Simulation summary

α-cristobalite SiO₂(101) surface with 4.9 single silanol groups/nm², reaction O-H* + O-AlMe2* → (O)2AlMe* + CH4 (later ligand exchange; following O-H* + AlMe3 → O-AlMe2* + CH4; the grafted Al is bonded to one O and one OH of the surface), in-plane supercell area of 1.63 nm² by HSE06-D3(BJ)//r2SCAN+rVV10 (remark: not checked against measurements) → reaction energy ΔE with the products at infinite separation -0.64 eV, energy of reaction to the separated products at the best site found -0.76 eV, surface reaction energy before desorption of the gaseous product -0.86 eV, desorption energy E_des of the gaseous product 0.21 eV
otherwise uncovered (110) surface of GaSb, reaction Cl* + H* → HCl(g) (recombinative desorption) at two top atoms that face each other across a trough (Ga-Cl and Sb-H), A = 1.58 nm² per surface cell by r2SCAN+rVV10 (remark: not checked against measurements) → reaction energy with products at infinite separation 0.91 eV, surface reaction energy excluding product desorption 0.45 eV, E_des of the gaseous product 0.46 eV
elementary step NH₃(ads) + O(ads) → NH₂(ads) + OH(ads) on θ-CuAl₂(101) (Al/Cu termination) by rev-vdW-DF2 (remark: not checked against measurements) → reaction energy E_rxn, non-interacting separate adsorbates 0.38 eV
reaction Ti(Cp)* → Ti* + (Cp)* on Si/Ti-terminated Ti5Si3(0001) by rev-vdW-DF2 (remark: this method puts whole depositions too far uphill; the program warned about an electronic state) → reaction energy E_rxn, non-interacting separate adsorbates 0.49 eV
*Hf(NH₃)Br₃ → *Hf(NH₂)Br₃ + *H on the Hf/N-terminated HfN(100) facet by RPBE//rev-vdW-DF2 (remark: this method puts whole depositions too far uphill) → reaction energy E_rxn, non-interacting separate adsorbates -1.56 eV
non-crystalline InGaZnO₄, reaction Ga-O + CH3OH → Ga-OCH3 + H-O of one molecule with one Ga-O bond, at one 1.91 Å bond between the attacked Ga (bonded to 5 O) and the leaving O (bonded to 2 Ga and 1 In, at 104° and 105° to the bond), selected for its low transition state by rev-vdW-DF2 on r2SCAN+rVV10 geometries (remark: the same calculation in r2SCAN+rVV10 missed its lab check on reaction energies; a learned potential made the glass; other bonds change too; the search is unsure in glasses with a metal) → energy change on reaction, starting from the free gas and the gas-free glass (negative when favoured) 0.88 eV
clean Si₀.₅Ge₀.₅(100)-p(2×2) with buckled dimers, etch step XeF2(g) → F (on 1 Si) + XeF (on 1 Ge) (XeF2 breaking its Xe-F bond), simulation cell of 1.22 nm² by RPBE//r2SCAN+rVV10 (remark: not checked against measurements; one random arrangement of the alloy) → reaction energy from separated reactants to product -3.39 eV
hydroxylated monoclinic HfO2(-111), with 2.3 terminal OH and 2.3 bridging OH per nm², reaction O-Si(OEt)3* + H2O → O-Si(OH)(OEt)2* + EtOH (co-reactant's ligand exchange; following O-H* + Si(OEt)4 → O-Si(OEt)3* + EtOH; the grafted Si is bonded to two O of the surface), 1.31 nm² cell by rev-vdW-DF2//r2SCAN+rVV10 (remark: not checked against measurements; other bonds change too) → net reaction energy including product desorption, from separated reactants to separated products 0.30 eV, ΔE_rxn from the separated reactants to the adsorbed products, prior to desorption -0.04 eV, E_des of the gaseous product 0.34 eV
amorphous SiBCN with 8 at.% H (Si₂₈B₂₄N₅₄C₈H₁₀ model), reaction Si-N + HBr → Si-Br + H-N of one molecule with one Si-N bond, at one representative 1.69 Å Si–N bond, attacked Si coordinated by 3 N and 1 C, leaving N by 1 H and 2 Si at 110° and 123° to that bond by rev-vdW-DF2 on r2SCAN+rVV10 geometries (remark: the same calculation in r2SCAN+rVV10 missed its lab check on reaction energies; the glass is a bond-switching model; other bonds change too; this glass's gap and easiest reactions may be those of defects; the molecule splits at another bond first) → energy change on reaction, starting from the free gas and the gas-free glass (negative when favoured) 3.09 eV
the reaction CH3CHCH* → CH3CCH* + H* on Rh(100) by r2SCAN+rVV10//rev-vdW-DF2 (remark: not checked against measurements) → reaction energy E_rxn, non-interacting separate adsorbates -0.79 eV
the reaction Ta(CH3O)(NH2)* → Ta(CH3OH)(NH)* on N-terminated ε-TaN(10-11) by rev-vdW-DF2 (remark: this method puts whole depositions too far uphill) → reaction energy E_rxn, non-interacting separate adsorbates 1.17 eV
splitting of surface-bound C₂H₂ into surface-bound CHC and one hydrogen adatom on the molybdenum/silicon-terminated (110) face of tetragonal MoSi₂ by optB88-vdW//rev-vdW-DF2 (remark: not checked against measurements) → reaction energy E_rxn, non-interacting separate adsorbates 1.11 eV